First-principles data

Compound  Case  Method  Remark  Result
bare Ru(0001)  ordered monolayer of the amine C18H39N (R-NH2 → RNH2*, R = octadecyl), 4.54 molecules per nm², 2 per cell  rev-vdW-DF2  this kind of calculation missed its lab check; such tilts were far too large  average tail tilt angle from the surface normal 38.5 deg
MoO2Cl2 on GaN(0001) with a 3/4-monolayer H termination on surface Ga (25% of top Ga uncapped)  coverage 0.95 per nm², reacted: MoO2HCl2 (with H from the surface, on Ga and H)  ωB97M-V//r²SCAN+rVV10  not checked against measurements; the slab has an unscreened polarization field; other products may be lower  reactive adsorption energy E_ads vs. gas-phase adsorbate (more negative = stronger binding) -2.68 eV